DFT results

BiNbTe4 [Imma], (110) surface, 11.4 Å film by AM05 → WF 4.90 eV
Bi2InSbTe6, neutral missing Te atom (site 6 of 6) in a sheet, 20-atom cell by PBEsol+D3(BJ) (remark: doubtful) → WF 4.82 eV
GaPb2Sn2 [P2/c], (100) surface, 6.1 Å film by DFT (PBE) → WF 3.58 eV
RuCuAl4 [P4/nmm], (100) surface, 4.1 Å film by DFT (PBE) → WF 4.37 eV
WN [P63mc], (10-10) surface, 5.0 Å film by DFT (PBE) → WF 4.93 eV; vs measured: WN (phase not stated): work function = 5 eV (capacitor top electrode material)
PtSi4 [P4/nbm], (101) surface, 5.4 Å film by DFT (PBEsol) → WF 4.87 eV
TaNbCN [R3m], (11-20) surface, 4.7 Å film by DFT (PBEsol) → WF 4.19 eV
VRuSi [F-43m], (110) surface, 8.0 Å film by DFT (PBEsol) → WF 4.26 eV
W, (110) film, about 11 Å thick by DFT (PBE) → WF 4.78 eV
V2RuCoGe2 [Pmn21], (100) surface, 3.8 Å film by DFT (PBEsol) → WF 4.63 eV
B2 LiAg, (110) surface, 6.7 Å film by revPBE → WF 3.50 eV
In3GaTe4 [P-1], (010) surface, 7.0 Å film by DFT (PBEsol) → WF 4.37 eV